Computed values

DFT (r2SCAN) predicts that Ti2NbGa2 in P4/mbm, #127 has a field gradient Vzz (Ti) of -1.70 ×10²¹ V/m², a field gradient's asymmetry (Ti) of 0.30, a quadrupole coupling size (Ti) of 10.1 MHz, a highest NQR line (Ti) of 2.15 MHz, a field gradient Vzz (Nb) of 4.60 ×10²¹ V/m² and a field gradient's asymmetry (Nb) of 0.00.

DFT (r2SCAN) gives BaCaTiO4 in P21/m, #11 a field gradient Vzz (Ba) of -16.6 ×10²¹ V/m², a field gradient's asymmetry (Ba) of 0.39, a quadrupole coupling size (Ba) of 95.0 MHz, a highest NQR line (Ba) of 48.7 MHz, a field gradient Vzz (Ca) of -2.09 ×10²¹ V/m² and a field gradient's asymmetry (Ca) of 0.31.

DFT (r2SCAN) predicts that NiPd14Zn in Amm2, #38 has a field gradient Vzz (Ni) of -3.00 ×10²¹ V/m², a field gradient's asymmetry (Ni) of 0.07, a quadrupole coupling size (Ni) of 11.8 MHz, a highest NQR line (Ni) of 5.89 MHz, a field gradient Vzz (Zn) of -1.74 ×10²¹ V/m² and a field gradient's asymmetry (Zn) of 0.49.

r²SCAN+rVV10 gives I (iodine) in Immm, #71 a field gradient Vzz (I) of 97.1 ×10²¹ V/m², a field gradient's asymmetry (I) of 0.62, a quadrupole coupling size (I) of 1615 MHz and a highest NQR line (I) of 455 MHz.

DFT (r2SCAN) predicts that Ti5CSb3 in P63/mcm has a field gradient Vzz (C) of -0.41 ×10²¹ V/m², a field gradient's asymmetry (C) of 0.00, a field gradient Vzz (Sb) of -18.2 ×10²¹ V/m², a field gradient's asymmetry (Sb) of 0.76, a quadrupole coupling size (Sb) of 239 MHz and a highest NQR line (Sb) of 65.7 MHz.

DFT (r2SCAN) gives CaYRhGe2 in C2/m, #12 a field gradient Vzz (Rh) of -5.37 ×10²¹ V/m² and a field gradient's asymmetry (Rh) of 0.99.

DFT (r2SCAN) predicts that Ca4Ni2RhC5 in C2/m, #12 has a field gradient Vzz (Ni) of 10.0 ×10²¹ V/m², a field gradient's asymmetry (Ni) of 0.02, a quadrupole coupling size (Ni) of 39.2 MHz, a highest NQR line (Ni) of 19.6 MHz, a field gradient Vzz (Rh) of 19.5 ×10²¹ V/m² and a field gradient's asymmetry (Rh) of 0.74.

DFT (r2SCAN) gives Cu2SiO3 in Cmc21, #36 a field gradient Vzz (Cu) of -6.86 ×10²¹ V/m², a field gradient's asymmetry (Cu) of 0.42, a quadrupole coupling size (Cu) of 36.5 MHz, a highest NQR line (Cu) of 18.8 MHz, a field gradient Vzz (Si) of -1.51 ×10²¹ V/m² and a field gradient's asymmetry (Si) of 0.65.

r²SCAN+rVV10 gives Pd2VTe6 in Pnnm, #58 a field gradient Vzz (Pd) of -0.68 ×10²¹ V/m², a field gradient's asymmetry (Pd) of 0.11, a quadrupole coupling size (Pd) of 10.9 MHz, a highest NQR line (Pd) of 3.26 MHz, a field gradient Vzz (V) of -3.15 ×10²¹ V/m² and a field gradient's asymmetry (V) of 0.05.

r²SCAN+rVV10 predicts that C17H11MnN5S2 in C2/c, #15 has a field gradient Vzz (Mn) of 3.97 ×10²¹ V/m², a field gradient's asymmetry (Mn) of 0.34, a quadrupole coupling size (Mn) of 31.7 MHz, a highest NQR line (Mn) of 9.30 MHz, a field gradient Vzz (S) of 19.9 ×10²¹ V/m² and a field gradient's asymmetry (S) of 0.04.

r²SCAN+rVV10 gives Li2C2N8·2H2O in P-1, #2 a field gradient Vzz (Li) of 0.034 ×10²¹ V/m², a field gradient's asymmetry (Li) of 0.51, a quadrupole coupling size (Li) of 0.033 MHz, a highest NQR line (Li) of 0.017 MHz, a field gradient Vzz (C) of -1.06 ×10²¹ V/m² and a field gradient's asymmetry (C) of 0.97.

DFT (r2SCAN) predicts that RbLa(NH2)4 in C2/c, #15 has a field gradient Vzz (Rb) of 3.90 ×10²¹ V/m², a field gradient's asymmetry (Rb) of 0.10, a quadrupole coupling size (Rb) of 12.6 MHz, a highest NQR line (Rb) of 6.30 MHz, a field gradient Vzz (La) of -4.10 ×10²¹ V/m² and a field gradient's asymmetry (La) of 0.99.